At the HSE06 on r2SCAN+rVV10 geometries level, oxygen-deficient m-ZrO2, S.G. P21/c, 3.12% of the oxygen sublattice vacant without charge compensation (clamped to the polar phase's (001) plane at -2% biaxial strain, in its own lowest orientation, Zr32O62 cell) (remark: not checked against measurements) shows an energy relative to the polar orthorhombic Pca2_1 film of -43.4 meV per formula unit.